Computed values

B2GP-PLYP-D3(BJ)//ωB97X-D3(BJ) run on gas-phase dissociative ionization e⁻ + Te(tBu)Cl → TeCl + tBu⁺ + 2 e⁻ (remark: not checked against measurements) finished: minimum energy thermochemically required for the reaction at 0 K = 8.80 eV
CCSD(T)//ωB97X-D3(BJ) run on gas-phase dissociative electron attachment e⁻ + PdCpH → PdCp + H⁻ (remark: not checked against measurements; a structure keeps a stray imaginary mode) finished: minimum energy thermochemically required for the reaction at 0 K = 1.86 eV
CCSD(T)//ωB97X-D3(BJ) run on dissociative electron attachment to gas-phase MnBr(CO)3 producing MnBr(CO)2⁻ and CO (remark: not checked against measurements; some of this molecule's thresholds have a large triples correction; a ground state's spin is unsure) finished: minimum energy thermochemically required for the reaction at 0 K = -0.54 eV
CCSD(T)//ωB97X-D3(BJ) run on gas-phase ion-pair formation e⁻ + Sb(tBu)Cl2 → Sb(tBu)Cl⁺ + Cl⁻ + e⁻ (remark: not checked against measurements) finished: minimum energy thermochemically required for the reaction at 0 K = 7.61 eV
CCSD(T)//ωB97X-D3(BJ) run on gas-phase dissociative ionization e⁻ + GaMe2(SiCl3) → GaMe2⁺ + SiCl3 + 2 e⁻ (remark: not checked against measurements) finished: minimum energy thermochemically required for the reaction at 0 K = 9.13 eV
ωB97M-V//ωB97X-D3(BJ) run on gas-phase dissociative electron attachment e⁻ + CoCp(C2Me2)(CO) → CoCp(CO)⁻ + MeC≡CMe, C2Me2: 2-butyne (remark: not checked against measurements; the double hybrid and the other functionals disagree; spin-contaminated) finished: minimum energy thermochemically required for the reaction at 0 K = -0.11 eV
PBE0-D3(BJ)//ωB97X-D3(BJ) run on the gas-phase dissociative ionization e⁻ + MnCp(CO)2(NCMe) → MnCp(CO)(NCMe)⁺ + CO + 2 e⁻, NCMe: acetonitrile (remark: not checked against measurements; a ground state's spin is unsure) finished: minimum energy thermochemically required for the reaction at 0 K = 6.91 eV
ωB97M-V//ωB97X-D3(BJ) run on the gas-phase dissociative ionization e⁻ + CrO2(OH)(OtBu) → CrO(OH)(OtBu)⁺ + O + 2 e⁻ (remark: not checked against measurements; the double hybrid and the other functionals disagree) finished: minimum energy thermochemically required for the reaction at 0 K = 12.60 eV
ωB97M-V//ωB97X-D3(BJ) run on the gas-phase dissociative electron attachment e⁻ + Hf(vinyl)(NMe2)3 → Hf(NMe2)3⁻ + C2H3 (remark: not checked against measurements) finished: minimum energy thermochemically required for the reaction at 0 K = 3.85 eV
PBE0-D3(BJ)//ωB97X-D3(BJ) run on the gas-phase dissociative ionization e⁻ + MgCpCl → MgCl + Cp⁺ + 2 e⁻ (remark: not checked against measurements) finished: minimum energy thermochemically required for the reaction at 0 K = 11.71 eV
r2SCAN-D4//ωB97X-D3(BJ) run on gas-phase ion-pair formation e⁻ + Fe(CO)3(thf) → Fe(CO)2(thf)⁻ + CO⁺ + e⁻, thf: tetrahydrofuran (remark: not checked against measurements; a ground state's spin is unsure) finished: minimum energy thermochemically required for the reaction at 0 K = 15.59 eV
CCSD(T)//ωB97X-D3(BJ) run on gas-phase dissociative ionization e⁻ + CF3CHFCF3 → i-C3F7⁺ + H + 2 e⁻, parent molecule: 1,1,1,2,3,3,3-heptafluoropropane finished: minimum energy thermochemically required for the reaction at 0 K = 14.41 eV